Computed values

| Compound | Symmetry | Theory | Average energy required to remove all H2 [eV per molecule] | Theoretical gravimetric H2 release capacity [%] |
|---|---|---|---|---|
| sodium barium chromium hydride (NaBaCrH6) | No. 216 | DFT (r2SCAN) | 1.15 | 2.77 |